Calculated properties

crystal; symmetry; functional; result
Ti3Mo3B4; Amm2; r2SCAN; ΔEf -0.71 eV atom⁻¹
BaNi4O8; #166; r2SCAN+U+rVV10; bulk elastic modulus 101 GPa
AgMnO4; P21/c; r2SCAN; bulk elastic modulus 35 GPa
AuIn8As7S32; #1; r2SCAN+rVV10; volume per atom 25.3 Å3/atom